DFT results

Q: What does HSE06-D3//r2SCAN+rVV10 give for BCl3 adsorbed on the clean, buckled-dimer Ge(100)-p(2×2) surface (coverage 0.78 per nm², reacted: split into BCl2 (on Ge) and Cl (on Ge), 1 B-Cl bond opened) (remark: the same calculation in r2SCAN+rVV10 missed its lab check; other products may be lower)?
A: The energy of reactive adsorption from the gas phase, negative for exothermic adsorption is -1.57 eV.

Task: estimate the r2SCAN+rVV10 result for SF4 over Ir(111) partly covered by a (2×2) O adlayer of one-quarter monolayer in fcc threefold hollows (coverage 0.98 per nm², reacted: split into SOF2 (with O from the surface, on Ir) and 2 × F (on Ir), 2 S-F bonds opened) (remark: not checked against measurements; other products may be lower).
Answer: energy of reactive adsorption from the gas phase, negative for exothermic adsorption -2.18 eV

Q: What does r2SCAN+rVV10 give for Zr(NEtMe)4 adsorbed on TiN(111), with a full layer of O in the places of the next N, and H on one O in three (coverage 0.62 per nm², reacted: ZrC12H35N4 (with H3 from the surface, on O)) (remark: not checked against measurements; an idealized termination; other products may be lower)?
A: The energy of reactive adsorption from the gas phase, negative for exothermic adsorption is -3.36 eV.

Q: What does ωB97M-V//r2SCAN+rVV10 give for F2 adsorbed on 4H-SiC(0001), with one H on each top Si atom (coverage 1.02 per nm², reacted: split into F (on Si) and HF (with H from the surface, unbound), 1 F-F bond opened) (remark: not checked against measurements; other products may be lower)?
A: The energy of reactive adsorption from the gas phase, negative for exothermic adsorption is -7.33 eV.

Q: What does rev-vdW-DF2//r2SCAN+rVV10 give for amorphous Al2O3 bearing 7.2 OH per nm², with adsorbed PCl3 (coverage 0.90 per nm², reacted: split into PCl2 (on O) and HCl (with H from the surface, unbound), 1 P-Cl bond opened) (remark: not checked against measurements; one small patch, and a learned potential made the glass; the surface is metastable, as it has a lower form; other products may be lower)?
A: The energy of reactive adsorption from the gas phase, negative for exothermic adsorption is -1.32 eV.

Q: What does RPBE-D3//r2SCAN+rVV10 give for MeCHO adsorbed on Si(100)-(2×1), with one H on each dimer atom (coverage 0.85 per nm², reacted: C2H5O (with H from the surface, on Si)) (remark: not checked against measurements; other products may be lower)?
A: The energy of reactive adsorption from the gas phase, negative for exothermic adsorption is -1.49 eV.

Q: What does ωB97M-V//r2SCAN+rVV10 give for NF3 adsorbed on hydroxylated hexagonal La2O3(0001), with 10.0 OH per nm² (coverage 0.83 per nm², reacted: split into NF2 (unbound) and F (on La), 1 F-N bond opened) (remark: not checked against measurements; one of several forms of this termination; the surface is metastable, as it has a lower form; other products may be lower)?
A: The energy of reactive adsorption from the gas phase, negative for exothermic adsorption is -0.30 eV.

Q: What does RPBE-D3//r2SCAN+rVV10 give for CF2 adsorbed on α-cristobalite SiO2(101) with 4.9 Si-CH3 per nm² (coverage 0.61 per nm², reacted: CHF2 (with H from the surface, on C)) (remark: not checked against measurements; other products may be lower)?
A: The energy of reactive adsorption from the gas phase, negative for exothermic adsorption is -2.53 eV.

Task: estimate the vdW-DF2 result for CCl4 adsorbed on bare Cu(111) (coverage 1.14 per nm², reacted: split into CCl2 (on Cu) and 2 × Cl (on Cu), 2 C-Cl bonds opened) (remark: the same calculation in r2SCAN+rVV10 missed its lab check; other products may be lower).
Answer: energy of reactive adsorption from the gas phase, negative for exothermic adsorption -1.15 eV

Q: What does ωB97M-V//r2SCAN+rVV10 give for TiCl4 adsorbed on fluorinated bixbyite In2O3(111), with 10.1 F per nm² (coverage 0.56 per nm², reacted: TiFCl4 (with F from the surface, on In and O)) (remark: not checked against measurements; one of several forms of this termination; other products may be lower)?
A: The energy of reactive adsorption from the gas phase, negative for exothermic adsorption is -2.04 eV.

Q: What does rev-vdW-DF2//r2SCAN+rVV10 give for HfCl4 on GaAs(110) with full OH coverage of the top Ga atoms and full H coverage of the top As atoms (one per atom) (coverage 0.74 per nm², reacted: split into HfCl3 (on O) and Cl (on Ga), 1 Hf-Cl bond opened) (remark: not checked against measurements; the surface is metastable, as it has a lower form; other products may be lower)?
A: The energy of reactive adsorption from the gas phase, negative for exothermic adsorption is -1.85 eV.

Task: estimate the rev-vdW-DF2//r2SCAN+rVV10 result for MeCHO adsorbed on bare α-MoO3(010) (coverage 0.77 per nm², reacted: 1 of its C on 1 O, rearranged, and in the adsorbate 1 C-H bond opened and 1 O-H bond formed) (remark: other products may be lower).
Answer: energy of reactive adsorption from the gas phase, negative for exothermic adsorption -0.97 eV

Task: estimate the HSE06-D3//r2SCAN+rVV10 result for trimethylsilyl chloride adsorbed on the bare (10-10) surface of AlN (coverage 1.08 per nm², reacted: split into SiC3H9 (on Al and N) and Cl (on Al), 1 Si-Cl bond opened) (remark: not checked against measurements; other products may be lower).
Answer: energy of reactive adsorption from the gas phase, negative for exothermic adsorption -3.26 eV

Q: What does r2SCAN+rVV10 give for trimethylindium on clean Mo(110) (coverage 0.89 per nm², reacted: split into InCH3 (on Mo) and 2 × CH3 (on Mo), 2 In-C bonds opened) (remark: this method missed its lab check; other products may be lower)?
A: The energy of reactive adsorption from the gas phase, negative for exothermic adsorption is -4.39 eV.

Task: estimate the r2SCAN+rVV10 result for (benzene)(1,3-cyclohexadiene)ruthenium adsorbed on Si0.5Ge0.5(100)-(2×1), with one H on each dimer atom (coverage 0.82 per nm², reacted: RuC12H15 (with H from the surface, on Si), 3 Ru-C bonds opened) (remark: not checked against measurements; one random arrangement of the alloy; other products may be lower).
Answer: energy of reactive adsorption from the gas phase, negative for exothermic adsorption -0.62 eV

Q: What does RPBE-D3//r2SCAN+rVV10 give for AlEt3 adsorbed on bare amorphous InGaZnO4 (coverage 0.86 per nm², reacted: split into AlC4H10 (on O) and C2H5 (on Ga), 1 Al-C bond opened) (remark: not checked against measurements; one small patch, and a learned potential made the glass; counts from the monomer, though the vapour can be largely dimers; other products may be lower)?
A: The energy of reactive adsorption from the gas phase, negative for exothermic adsorption is -3.70 eV.

Q: What does r2SCAN+rVV10 give for HCl on GaN(10-10) with each top-layer Ga capped by one F and each top-layer N by one H (coverage 1.01 per nm², reacted: split into Cl (on Ga) and HF (with F from the surface, unbound), 1 Cl-H bond opened) (remark: not checked against measurements; other products may be lower)?
A: The energy of reactive adsorption from the gas phase, negative for exothermic adsorption is -0.85 eV.

Task: estimate the RPBE-D3//r2SCAN+rVV10 result for (3-dimethylaminopropyl)dimethylindium adsorbed on bare β-Ga2O3(010) (coverage 0.73 per nm², reacted: split into InC6H15N (on Ga and O) and CH3 (on Ga), 1 In-C bond opened) (remark: not checked against measurements; the surface is metastable, as it has a lower form; other products may be lower).
Answer: energy of reactive adsorption from the gas phase, negative for exothermic adsorption -2.91 eV

Q: What does HSE06-D3//r2SCAN+rVV10 give for HCOOH adsorbed on bare monoclinic HfO2(-111) (coverage 0.76 per nm², reacted: split into CHO2 (on Hf) and H (on O), 1 O-H bond opened) (remark: other products may be lower)?
A: The energy of reactive adsorption from the gas phase, negative for exothermic adsorption is -2.82 eV.

Task: estimate the rev-vdW-DF2//r2SCAN+rVV10 result for InMe3 adsorbed on fluorinated rutile SnO2(110), with 4.7 terminal F and 4.7 bridging F per nm² (coverage 0.78 per nm², reacted: split into InC2H6 (on F) and CH3 (on F), 1 In-C bond opened) (remark: not checked against measurements; electrons probably enter the slab's conduction band, so it's sensitive to the cell and method; depends on the slab's thickness).
Answer: energy of reactive adsorption from the gas phase, negative for exothermic adsorption -2.89 eV

Task: estimate the rev-vdW-DF2//r2SCAN+rVV10 result for B2H6/wz-ZnO(10-10), hydroxylated (terminal OH: 3.0 nm⁻², bridging OH: 3.0 nm⁻², H2O: 3.0 nm⁻²) (coverage 0.75 per nm², reacted: 1 of its B on 1 O, rearranged, and in the adsorbate 1 B-H bond opened, and in the surface 1 O-H bond opened and 1 O-H bond formed) (remark: not checked against measurements; other products may be lower).
Answer: energy of reactive adsorption from the gas phase, negative for exothermic adsorption -0.69 eV

Q: What does ωB97M-V//r2SCAN+rVV10 give for SiCl4 on clean anatase TiO2(101) (coverage 0.86 per nm², reacted: split into SiCl3 (on O and Ti) and Cl (on Ti), 1 Si-Cl bond opened) (remark: not checked against measurements; other products may be lower)?
A: The energy of reactive adsorption from the gas phase, negative for exothermic adsorption is -1.67 eV.

Task: estimate the rev-vdW-DF2 result for InMe3 adsorbed on bare β-Mo2N(001) (coverage 0.69 per nm², reacted: split into InCH3 (on Mo) and 2 × CH3 (on Mo), 2 In-C bonds opened) (remark: the same calculation in r2SCAN+rVV10 missed its lab check; the surface is metastable, as it has a lower form; other products may be lower).
Answer: energy of reactive adsorption from the gas phase, negative for exothermic adsorption -2.55 eV

Task: estimate the vdW-DF2 result for InMe3 adsorbed on W(110), with half a layer of O in threefold hollows (2×1) (coverage 0.88 per nm², reacted: split into InCH3 (on W) and 2 × CH3 (on W), 2 In-C bonds opened) (remark: not checked against measurements; other products may be lower).
Answer: energy of reactive adsorption from the gas phase, negative for exothermic adsorption -1.07 eV

Task: estimate the r2SCAN+rVV10 result for the H2S adsorption complex on clean Co(0001) (coverage 1.19 per nm², reacted: split into S (on Co) and 2 × H (on Co), 2 S-H bonds opened) (remark: this method missed its lab check; other products may be lower).
Answer: energy of reactive adsorption from the gas phase, negative for exothermic adsorption -3.22 eV

Q: What does RPBE-D3//r2SCAN+rVV10 give for SiMe2Cl2 adsorbed on hydroxylated monoclinic ZrO2(-111), with 4.5 bridging OH per nm² (coverage 0.75 per nm², reacted: split into SiC2H6Cl (on O) and Cl (on Zr), 1 Si-Cl bond opened) (remark: not checked against measurements; other products may be lower)?
A: The energy of reactive adsorption from the gas phase, negative for exothermic adsorption is -1.81 eV.

Task: estimate the r2SCAN+rVV10 result for BCl3 adsorbed at the bare (110) facet of RuAl (coverage 1.00 per nm², reacted: split into BCl2 (on Ru) and Cl (on Al and Ru), 1 B-Cl bond opened) (remark: this method missed its lab check; other products may be lower).
Answer: energy of reactive adsorption from the gas phase, negative for exothermic adsorption -2.76 eV

Task: estimate the vdW-DF2 result for HfCp(NMe2)3 adsorbed on bare RuO2(110) (coverage 0.85 per nm², reacted: its Hf on 3 O and 1 Ru, 2 of its N on 1 Ru, rearranged, and in the adsorbate 5 Hf-C bonds opened and 1 C-N bond formed) (remark: the same calculation in r2SCAN+rVV10 missed its lab check; other products may be lower).
Answer: energy of reactive adsorption from the gas phase, negative for exothermic adsorption -3.91 eV

Q: What does rev-vdW-DF2 give for AlMe2(OiPr) adsorbed on bare Rh(111) (coverage 1.01 per nm², reacted: split into AlC4H10O (on Rh) and CH3 (on Rh), 1 Al-C bond opened) (remark: the same calculation in r2SCAN+rVV10 missed its lab check; counts from the monomer, though the vapour can be largely dimers; other products may be lower)?
A: The energy of reactive adsorption from the gas phase, negative for exothermic adsorption is -2.47 eV.

Q: What does rev-vdW-DF2 give for SiMe3(NEt2) adsorbed on Ru(0001), with a full layer of H in fcc hollows (coverage 0.99 per nm², reacted: SiC7H20N (with H from the surface, unbound)) (remark: not checked against measurements; other products may be lower)?
A: The energy of reactive adsorption from the gas phase, negative for exothermic adsorption is -0.68 eV.

Q: What does vdW-DF2 give for SiHCl3 on bare CoSi2(111) terminated by a Si-Co-Si trilayer (coverage 0.91 per nm², reacted: split into SiCl2 (on Co and Si), H (on Si) and Cl (on Co and Si), 1 Si-H and 1 Si-Cl bonds opened) (remark: not checked against measurements; other products may be lower)?
A: The energy of reactive adsorption from the gas phase, negative for exothermic adsorption is -0.10 eV.